Simulation summary

At the LAK on r2SCAN geometries level, an In atom (bonded to 6 O at 2.05 to 2.42 Å) in amorphous InGaZnO4 (cooled at 3 K/ps) (defect-free, quenched sample 3) (remark: such values missed their lab check, which had only other elements; a learned potential made the glass) shows a ¹¹⁵In C_Q of 274 MHz.